* GaV6Si (space group Pm-3, #200): r2SCAN interband imaginary permittivity ε″ at 0.5 eV 90, interband imaginary permittivity ε″ at 0.75 eV 50, interband imaginary permittivity ε″ at 1 eV 42, interband imaginary permittivity ε″ at 1.25 eV 40, interband imaginary permittivity ε″ at 1.5 eV 32, interband imaginary permittivity ε″ at 2 eV 30
* Cu3Si2 (space group R-3m, #166): r2SCAN interband imaginary permittivity ε″ at 3 eV 14, interband imaginary permittivity ε″ at 5 eV 9.7
* Zr4NbZn3 (space group P4/mmm): r2SCAN interband imaginary permittivity ε″ at 0.5 eV 57, interband imaginary permittivity ε″ at 0.75 eV 39, interband imaginary permittivity ε″ at 1 eV 34, interband imaginary permittivity ε″ at 1.25 eV 32, interband imaginary permittivity ε″ at 1.5 eV 22, interband imaginary permittivity ε″ at 2 eV 22
* Sr4As (space group Pm-3m): r²SCAN+rVV10 interband imaginary permittivity ε″ at 3 eV 4.6, interband imaginary permittivity ε″ at 5 eV 2.1